Simulation summary

HISS run on AgCuF6 in P312, sheared by +3.6% between the [11-20] and [1-100] axes finished: largest atomic spin magnetic moment = 1.328 μ_B, energy difference ΔE with respect to the unstrained lattice = 1.636 meV per atom, τ_shear = 1.271 GPa
r2SCAN run on CuTi3 in Fm-3m (remark: doubtful) finished: largest atomic spin magnetic moment = 1.640 μ_B